- SrCaCuGa (Amm2), on the lattice of SrCaPdGa: r²SCAN average distance from each atom to its closest neighbor 2.791 angstrom, ⟨dNN⟩ (Cu site, 2-fold coordination) 2.455 angstrom